crystal	case	functional	remark	average energy of the lowest minority-spin Zr d-like level in the conduction band referenced to the VBM [eV]	lower band edge of the lowest minority-channel Zr d resonance in the conduction band with respect to the VBM [eV]	maximum energy of the lowest minority-spin Zr d-like conduction-band resonance above E_VBM [eV]	occupation of the lowest Zr d level in the conduction band in the minority-spin channel [%]	Zr contribution to the lowest Zr d level in the conduction band, minority-spin channel [%]
GaAs (F-43m) with 6.25% of the Ga atoms replaced by Zr (1.4×10²¹ cm⁻³)	periodic dopants in the neutral charge state, lattice vectors of the r2SCAN-relaxed undoped host, spin-orbit effects omitted	TASK on r2SCAN geometries	not checked against measurements	2.73	2.21	3.60	0.0	42